Calculated properties

formula	space group	case	functional	remark	result
MgSnO3	Cmcm	-	r²SCAN	without LO-TO splitting	highest zone-center phonon frequency 683 cm-1
AlCr<sub>2</sub>Mo	Fm-3m	-	r²SCAN	doubtful	lowest optical phonon at the zone centre (negative if imaginary) 223.2 cm⁻¹
ZnTi<sub>3</sub>C<sub>2</sub> MAX phase	-	-	PET-MAD-S 1.6 (machine-learned potential)	without LO-TO splitting	highest zone-center phonon frequency 641 cm-1
Ni<sub>2</sub>PtFe	F222	-	HSE	-	density of states within about 0.4 eV of the Fermi level 0.286 states/eV per atom; spin polarisation near the Fermi level -34.88 %; largest spin moment on one atom 3.572 μB
Cu<sub>3</sub>TiS<sub>4</sub>	P-43m	-	GGA-PBEsol	-	lowest optical phonon at the zone centre (negative if imaginary) 84.48 cm⁻¹; electron-phonon coupling constant λ 0.536; electrons' mean free path at 300 K 1.741 nm
AlPt<sub>2</sub>Sc<sub>3</sub>	Immm	-3% biaxial strain in the (001) plane, other dimensions held	HSE	-	calculated band gap 0.0 eV
AlInTiSc	I4/mmm	-	WC	-	density of states within about 0.2 eV of the Fermi level 0.726 states/eV per atom; spin polarisation near the Fermi level -5.22 %; largest spin moment on one atom 0.868 μB
CdZnSi<sub>2</sub>P<sub>3</sub>As	P1	-	vdW-DF3-opt2	-	volume 21 Å³/atom